Calculated properties

amorphous In-Ga oxide (In:Ga = 2:1), O atom (bonded to 2 In and 2 Ga; to 1 In and 2 Ga without the defect; 3.27 Å from the defect) at interstitial H (charge -1; as a hydroxyl; nearest metals Ga at 2.5 Å, In at 2.5 Å, In at 2.9 Å, In at 2.9 Å and Ga at 2.9 Å) by DFT (r2SCAN) (remark: such values missed their lab check; a learned potential made the glass; metals trap two of the electrons, and in HSE06 such forms are almost never as stable as charge +1; includes a lasting rearrangement of the glass) → nuclear quadrupole coupling constant C_Q of ¹⁷O -1.50 MHz, quadrupolar asymmetry 0.79
amorphous In-Ga-Zn-O (In:Ga:Zn = 1:4:1), O atom (of a hydroxyl; neighbours Ga at 1.84 Å (which has 4 O), Zn at 2.05 Å (4 O); H at 0.981 Å; 0.98 Å from the defect) at interstitial H (charge +1; as a hydroxyl; nearest metals Ga at 2.4 Å, Zn at 2.5 Å, Ga at 3.1 Å, Ga at 3.2 Å and Ga at 3.3 Å) by LAK on r2SCAN geometries (remark: such values missed their lab check; a learned potential made the glass; includes a lasting rearrangement of the glass) → nuclear quadrupole coupling constant C_Q of ¹⁷O 7.34 MHz, quadrupolar asymmetry 0.74
amorphous In-Ga-Zn-O (In:Ga:Zn = 2:3:1), O atom (bonded to 1 In, 1 Ga and 1 Zn at 1.85 to 2.09 Å), quenched sample no. 3, free of defects by r2SCAN with semicore states (remark: such values missed their lab check; a learned potential made the glass) → nuclear quadrupole coupling constant C_Q of ¹⁷O 4.70 MHz
Ga-Zn-O in the amorphous phase (Ga:Zn at. ratio 5:1), O atom (bonded to 2 Ga and 1 Zn; 2.74 Å from the defect) at an O vacancy holding two H (charge 0; as two H on metals; the missing O was bonded to 3 Ga; nearest metals Ga at 1.7 Å, Ga at 1.9 Å, Ga at 2.0 Å, Ga at 3.2 Å and Zn at 3.2 Å) by LAK on r2SCAN geometries (remark: such values missed their lab check; a learned potential made the glass; includes a lasting rearrangement of the glass) → nuclear quadrupole coupling constant C_Q of ¹⁷O 6.19 MHz
In-Ga-O in the amorphous phase (In:Ga at. ratio 1:2), O atom (bonded to 1 In and 2 Ga; 3.56 Å from the defect) at an O vacancy holding two H (charge +2; as one H on metal and a hydroxyl; the missing O was bonded to 2 In and 1 Ga; nearest metals Ga at 1.9 Å, In at 2.3 Å, In at 2.4 Å, In at 3.4 Å and Ga at 3.5 Å) by HSE06 on r2SCAN geometries (remark: such values missed their lab check; a learned potential made the glass; includes a lasting rearrangement of the glass) → nuclear quadrupole coupling constant C_Q of ¹⁷O 5.66 MHz
Ga-Zn-O in the amorphous phase (Ga:Zn at. ratio 1:5), O atom (bonded to 4 Zn; 3.24 Å from the defect) at an O vacancy (charge +2; the missing O was bonded to 1 Ga and 3 Zn; nearest metals Zn at 2.2 Å, Zn at 2.4 Å, Zn at 2.8 Å, Ga at 2.9 Å and Ga at 3.1 Å) by DFT (r2SCAN) (remark: such values missed their lab check; a learned potential made the glass; includes a lasting rearrangement of the glass) → nuclear quadrupole coupling constant C_Q of ¹⁷O 1.89 MHz, quadrupolar asymmetry 0.20
amorphous In-Ga-Zn-O (In:Ga:Zn = 1:2:1), O atom (bonded to 1 In, 1 Ga and 1 Zn; 2.54 Å from the defect) at interstitial H (charge -1; as H on metal; nearest metals Zn at 1.6 Å, Ga at 1.9 Å, Ga at 3.0 Å, Ga at 3.1 Å and Ga at 3.2 Å) by LAK on r2SCAN geometries (remark: such values missed their lab check; a learned potential made the glass; usually not the lowest form at this charge) → nuclear quadrupole coupling constant C_Q of ¹⁷O 4.54 MHz
amorphous In-Zn oxide (In:Zn = 5:1), O atom (bonded to 3 In at 2.05 to 2.10 Å), defect-free, quenched sample 7 by r2SCAN with semicore states (remark: such values missed their lab check; a learned potential made the glass) → nuclear quadrupole coupling constant C_Q of ¹⁷O 4.57 MHz